Computed values

formula; symmetry; functional; ΔH_f [eV per atom]
Br5CsPb2; Cmmm; HSE06+D3; -1.2
O6Ra2TaTl; Fm-3m; DFT (r2SCAN); -2.6
HK2O4Ta; Cm; DFT (r2SCAN); -2.4
Sc4Sn3; I-43d; DFT (r2SCAN); -0.7
CsPSiTe; P-1; r2SCAN+rVV10; -0.6
CRe2; P6_3/mmc; DFT (r2SCAN); -0.1
GeHfO4; I4_1/amd; hybrid DFT (HSE06); -2.7
Br2Hg3Te2; I2_13; r2SCAN+rVV10; -0.4
IrLiSc2; P4/mmm; DFT (r2SCAN); -0.6
Cs3F6Tl; P2_1/c; DFT (r2SCAN); -2.6
BaH4Pt; P2_1/c; r2SCAN+rVV10; -0.6
CuTl2; Fm-3m; DFT (r2SCAN); 0.2
HoNaO6Ti2; P2_1/m; DFT (r2SCAN); -3.3
hilgardite-1A (Ca2B5O9Cl·H2O); P1; DFT (r2SCAN); -2.6
As3H7O18SiTa2; P1; DFT (r2SCAN); -1.8
RuSi2TcY2; Pmn2_1; DFT (r2SCAN); -0.7
BaH4O6; C2/c; DFT (r2SCAN); -0.9
AlCl6Cs2Li; Fm-3m; DFT (PBEsol); -1.9
SiHCl; Pnma; r2SCAN+rVV10; -0.6
LiSnBr3; P63; r2SCAN+rVV10; -1.2
IMnSbTe2; P3m1; r2SCAN+rVV10; -0.4
NaLi2PdAg2; P4/mmm; DFT (PBEsol); -0.2
Ba8CaO18Te3; P2_1/c; DFT (r2SCAN); -2.5
Cs2H4Mg; C2/m; DFT (r2SCAN); -0.3